We ran r2SCAN+rVV10 on the ligand transfer F* + SiCl4 → Cl* + SiFCl3, which hands Cl to a top Al atom (originally bonded to 5 F) on α-AlF3(11-20) slab (1.39 nm² cell) and found that its new chlorine–aluminum bond length in the product is 2.10 Å.